Computed values

1. monoclinic P21/c phase of ZrO2 with 3.12% uncompensated vacancies on the O sublattice, clamping: polar-phase (111) plane at +2% biaxial strain, orientation: lowest in energy for this phase, cell: Zr32O62: r²SCAN+rVV10 (remark: not checked against measurements) mean static permittivity (at fixed strain) 21.6, static permittivity normal to the film (at fixed strain, with its long axis at about 55° to the film's normal, its twofold axis at about 55° to the film's normal and the normal within its obtuse angle) 22.1, mean optical permittivity 5.63, lowest principal static permittivity (at fixed strain) 18.5, middle principal static permittivity (at fixed strain) 23.0, highest principal static permittivity (at fixed strain) 23.3
2. gaseous AlBrI, name: bromoiodoaluminium: ωB97M-V//ωB97X-D3(BJ) change in the cation's energy on relaxing from the neutral's geometry -0.90 eV, change in the anion's energy on relaxing from the neutral's geometry -0.63 eV
3. the gas-phase reaction HfCp2Cl2 + cyclo[NHSiH2NHSiH2] → Hf(cyclo[NSiH2NHSiH2])CpCl2 + CpH, second reactant: a molecular model of a silazane ring of two Si; surface modeled: silicon nitride: ωB97X-D3(BJ) (remark: a structure keeps a stray imaginary mode) activation entropy at 298 K and 1 bar (from separated reactants, singlet path) -185.3 J/(mol K), zero-point contribution to the activation enthalpy (from separated reactants, singlet path) -9.0 kJ/mol
4. the aqueous cleavage of the Si-N bond of Si(NH2)3-N(CH3)2 (a cluster model of SiCN) by F⁻, 3 further explicit waters, etchant at 1 mol/L, associative path: r²SCAN-D4/SMD//B3LYP-D4 (remark: this method missed its lab check; ωB97M-V's Si-N barriers are far below those from measured etch rates) Gibbs energy barrier at 25 °C (largest rise from the reactants or any minimum reached first) 64.7 kJ/mol, log10 of the Eyring rate per bond in s⁻¹ (25 °C, 1 mol/L of etchant) 1.5
5. wurtzite AlN with Zn on 33.3% of the cation sites and Ta on 16.7% of the cation sites, stress-free, one quasi-random Al24Zn16Ta8N48 cell, single domain: r²SCAN+rVV10 (remark: linear only in small strains) clamped-ion piezoelectric constant e33 -0.67 C/m², internal-strain part of the piezoelectric constant e33 3.67 C/m², clamped-ion elastic constant C33 419 GPa
6. an O vacancy with added 2 F near the interface of amorphous HfO2 on amorphous InGa3Zn2O8, 1.0 Å into the amorphous HfO2 from interface 1: HSE (remark: one site in one model) net spin moment (charge state +1) 1 μB, largest Hirshfeld spin of one atom, on O (charge state +1) 0.56 μB
7. zinc-blende boron nitride, native B interstitial (B_i), charge -1, atom: N with 3 B at 1.32 to 1.37 Å, 1.3 Å from the defect: r²SCAN ΔSCF (remark: such values missed their lab check) core-level N 1s binding-energy shift (relative to the perfect crystal) -4.46 eV, initial-state part of the N 1s shift (relative to the perfect crystal) -4.81 eV, final-state (screening) part of the N 1s shift (relative to the perfect crystal) 0.35 eV
8. aqueous Si(OSiH3)3–F + H2O reaction (Si–F cleavage assisted by H3PO4, cluster model of fluorinated SiO2), 3 additional explicit water molecules, 1 M etchant, associative mechanism: ωB97M-V/SMD//B3LYP-D4 (remark: this method missed its lab check; a structure keeps a stray imaginary mode) Gibbs energy of the second intermediate relative to the separated reactants (adduct, 25 °C) 63.8 kJ/mol
9. O interstitial in amorphous Ga2O3, peroxide dumbbell when relaxed at charge 0, O–Ga bonds of 1.97/2.01 Å at one end and 1.88/2.12 Å at the other, ε_F at CBM, vs. ½O2: r²SCAN (remark: a learned potential made the glass; not checked against measurements, and a related check on crystals missed; a single hole may be bound too weakly; one site in one model) formation energy (charge -1) -0.34 eV
10. dissociation of adsorbed SiICH2CHCH2 into SiCH2CHCH2* and I* on Si-terminated CoSi2(111): rev-vdW-DF2 (remark: this method missed its lab check) activation barrier from the adsorbed reactant 0.41 eV
11. Al (aluminum) [Fm-3m], isolated [100] nanowire with a diameter of 1.03 nm, made, 21 atoms/cell: PBEsol on rescaled r²SCAN geometries density of states at the Fermi level 0.762 states/(eV atom)
12. Ru(0001), with a quarter layer of O in hcp hollows (2×2), Si atom (bonded to 2 H and 2 I, and to O of the surface) of intact adsorbed SiH2I2, coverage 0.99 per nm²: PBEsol ΔSCF on r²SCAN+rVV10 geometries (remark: its lab check passed, but had no case like this; at best metastable, as a reacted form is lower) core-level Si 2p3/2 binding energy (from the Fermi level, calibrated to one measured line) 100.52 eV